Simulation summary

## Al2EuLaO6 [Imm2, no. 44]
r2SCAN results
volume: 10.7 Å³/atom

## Ba3PaZr2O9 [P-3m1]
r2SCAN results
formation energy: -3.54 eV/atom

## trirutile-type Al2TeO6
r2SCAN results
bulk over shear modulus: 1.55
longitudinal sound speed: 8.92 km/s
transverse sound speed: 5.25 km/s
mean sound speed: 5.82 km/s
Debye temperature: 815 K
minimum lattice thermal conductivity: 2.4 W/(m K)

## NiScAs2 [I4/mmm, no. 139]
r2SCAN results
volume: 16.4 Å³/atom

## AcBrF2 [Cmcm]
r2SCAN results
energy above hull: 22 meV/atom
cohesive energy: 5.50 eV/atom
density: 6.49 g/cm³
formation energy with spin-orbit coupling: -3.839 eV/atom

## Ta2MnAl3 [R-3m]
r2SCAN results
largest spin moment within a sphere: 2.91 μB

## MnNbGe [Pnma, no. 62]
r2SCAN results
theoretical band gap: 0.00 eV

## Ir4CoLa2P3 [P-4m2, no. 115]
r2SCAN results
bulk modulus: 187 GPa

## CuZr4Se8 [F-43m]
r2SCAN results
plasma frequency: 2.30 eV
rms Fermi velocity: 4.01 ×10⁵ m/s
resistivity times mean free path: 38.4 ×10⁻¹⁶ Ω m²

## In6La5Sr [Immm, no. 71]
r2SCAN results
electrons per atom (filled shells, La 5d): 2.2
band centre from the Fermi level (filled shells, La 5d): -1.75 eV
electrons per atom (filled shells, La 4f): 0.1
band centre from the Fermi level (filled shells, La 4f): -0.95 eV
electrons per atom (filled shells, In 5s): 1.3
band centre from the Fermi level (filled shells, In 5s): -5.32 eV

## Cr2AlNa3S6 [C2/m, no. 12]
r2SCAN results
energy above hull: 10 meV/atom
cohesive energy: 3.94 eV/atom
density: 3.04 g/cm³

## Al4CoSc2Ge2 [I4/mmm, no. 139]
r2SCAN results
permittivity at 633 nm (ε1): 7.0
permittivity at 633 nm (ε2): 17

## Mn8Zr3Si [Cm, no. 8]
r2SCAN results
electrons per atom (filled shells, Zr 4d): 3.3
band centre from the Fermi level (filled shells, Zr 4d): -1.97 eV
electrons per atom (filled shells, Mn 3d): 5.7
band centre from the Fermi level (filled shells, Mn 3d): -2.85 eV
electrons per atom (filled shells, Si 3p): 3.2
band centre from the Fermi level (filled shells, Si 3p): -3.56 eV

## Pd8La2B [Amm2, no. 38]
r2SCAN results
states at the Fermi level: 0.37 per eV per atom

## Sn2Ga6Zn [C2/m, no. 12]
r2SCAN results
states at Fermi level with spin-orbit coupling: 0.40 per eV per atom

## Cm3CoAl3Ge2 [P-62m]
r2SCAN results
formation energy with spin-orbit coupling: -0.651 eV/atom
states at Fermi level with spin-orbit coupling: 0.34 per eV per atom